Computed values

formula & symmetry & system & functional & remark & result \\
\hline
PdNiCuIn$_2$ & P3m1, #156 & - & DFT-r2SCAN & - & density of states within about 0.4 eV of the Fermi energy 0.493 states/eV per atom \\
LiZrCu$_4$ & F$\bar{4}$3m, #216 & - & DFT (LDA) & - & density of states within about 0.4 eV of the Fermi energy 0.543 states/eV per atom \\
VNi$_3$Se$_4$ & P$\bar{4}$3m, #215 & Mn substitutional on vanadium, 1/4 substitution & r2SCAN+rVV10 & doubtful: the cells may be in different spin or electronic states, so their differences needn't come from the stated change & density of states within about 0.4 eV of the Fermi energy 0.685 states/eV per atom \\
tungsten trisulfide (WS$_3$) & P6/mmm, #191 & - & vdW-DF2 & - & density of states within about 0.4 eV of the Fermi energy 0.523 states/eV per atom \\
AlB2-type titanium diboride & P6/mmm, #191 & Ca substitutional on Ti, 1/8 substitution & DFT-HSE06 & - & density of states within about 0.4 eV of the Fermi energy 0.139 states/eV per atom \\
Heusler MnFe2Al & Fm-3m & Pb substituting for Al, 1 in 8 & DFT-HSE06 & not the ground state & density of states within about 0.4 eV of the Fermi energy 0.450 states/eV per atom; spin polarization P close to the Fermi level -41.24 %; total spin magnetic moment of the cell 63.98 μB; maximum local spin moment 3.474 μB \\
La$_6$Bi$_3$SbTe$_2$ & C2/m, #12 & neutral Bi vacancy defect (site 2 of 2), supercell of 36 atoms & DFT-r2SCAN & - & density of states within about 0.4 eV of the Fermi energy 0.472 states/eV per atom \\
HfNbTe$_4$ & P$\bar{3}$m1, #164 & neutral Hf-on-Nb antisite defect, supercell of 24 atoms & HSE06+D3(BJ) & - & density of states within about 0.4 eV of the Fermi energy 0.366 states/eV per atom \\
PdAgTl$_2$Cl$_6$ & Fm$\bar{3}$m, #225 & Pb substitutional on Tl, 1/8 substitution & DFT-HSE06 & - & density of states within about 0.4 eV of the Fermi energy 0.238 states/eV per atom \\
BaCuSO & Pmmm, #47 & - & DFT-r2SCAN & - & density of states within about 0.4 eV of the Fermi energy 0.395 states/eV per atom; polycrystalline shear modulus in the Voigt-Reuss-Hill approximation 20.46 GPa; VRH-averaged elastic modulus E 56.03 GPa; E$_{mix}$ (ref. BaCuO$_2$ and BaCuS$_2$, both P4/mmm) 223.3 meV atom⁻¹; Hill-averaged Poisson ratio 0.369; polycrystalline longitudinal elastic wave velocity v$_l$ 4.386 km/s \\
Cu$_2$Cr$_3$TaS$_8$ & P2/m, #10 & Cd substitutional on Cu, 1/4 substitution & DFT-r2SCAN & not the ground state & density of states within about 0.4 eV of the Fermi energy 0.100 states/eV per atom; spin polarization P close to the Fermi level -78.09 %; total spin magnetic moment of the cell 17 μB; maximum local spin moment 2.897 μB \\
Pd3Al & I4/mcm & Sn substituting for Al, 1 in 8 & r2SCAN+SOC & - & density of states within about 0.4 eV of the Fermi energy 0.497 states/eV per atom \\